Calculated properties

## CsScP2SeS6 in C2, No. 5
r2SCAN+rVV10 results
cesium electric field gradient (V_zz): 5.19 ×10²¹ V/m²
Cs quadrupolar asymmetry parameter η_Q: 0.77
magnitude of e²qQ/h at the Cs site: 0.430 MHz
highest-frequency Cs NQR line: 0.086 MHz
scandium electric field gradient (V_zz): -0.94 ×10²¹ V/m²
Sc quadrupolar asymmetry parameter η_Q: 0.65

## calcium fluoroberyllate in I4_1/amd, No. 141
DFT (r2SCAN) results
calcium electric field gradient (V_zz): -0.36 ×10²¹ V/m²
Ca quadrupolar asymmetry parameter η_Q: 0.00
magnitude of e²qQ/h at the Ca site: 0.355 MHz
highest-frequency Ca NQR line: 0.076 MHz
beryllium electric field gradient (V_zz): -0.052 ×10²¹ V/m²
Be quadrupolar asymmetry parameter η_Q: 0.00

## Fe5Zn2Ga in I4/mmm, No. 139
DFT (r2SCAN) results
zinc electric field gradient (V_zz): -3.92 ×10²¹ V/m²
Zn quadrupolar asymmetry parameter η_Q: 0.00
magnitude of e²qQ/h at the Zn site: 11.6 MHz
highest-frequency Zn NQR line: 3.47 MHz
gallium electric field gradient (V_zz): -0.80 ×10²¹ V/m²
Ga quadrupolar asymmetry parameter η_Q: 0.00

## CaMgPd2Ge2 in P-3m1
DFT (r2SCAN) results
germanium electric field gradient (V_zz): 7.41 ×10²¹ V/m²
Ge quadrupolar asymmetry parameter η_Q: 0.00
magnitude of e²qQ/h at the Ge site: 35.1 MHz
highest-frequency Ge NQR line: 5.85 MHz

## ordered ZnGa1.5Al0.5 in Cmmm, No. 65
DFT (r2SCAN) results
zinc electric field gradient (V_zz): -4.09 ×10²¹ V/m²
Zn quadrupolar asymmetry parameter η_Q: 0.27
magnitude of e²qQ/h at the Zn site: 12.1 MHz
highest-frequency Zn NQR line: 3.57 MHz
aluminum electric field gradient (V_zz): -2.13 ×10²¹ V/m²
Al quadrupolar asymmetry parameter η_Q: 0.00

## Fr2YbF6 in P-62m, No. 189
DFT (r2SCAN) results
francium electric field gradient (V_zz): 23.0 ×10²¹ V/m²
Fr quadrupolar asymmetry parameter η_Q: 0.08

## FeSeBr7 in Pc, No. 7
r2SCAN+U+rVV10 results
iron electric field gradient (V_zz): 1.23 ×10²¹ V/m²
Fe quadrupolar asymmetry parameter η_Q: 0.50
selenium electric field gradient (V_zz): -17.9 ×10²¹ V/m²
Se quadrupolar asymmetry parameter η_Q: 0.25

## Rb4FeSbCl12 in P4/mmm, No. 123
r2SCAN+U+rVV10 results
antimony electric field gradient (V_zz): -0.47 ×10²¹ V/m²
Sb quadrupolar asymmetry parameter η_Q: 0.00
magnitude of e²qQ/h at the Sb site: 6.15 MHz
highest-frequency Sb NQR line: 1.84 MHz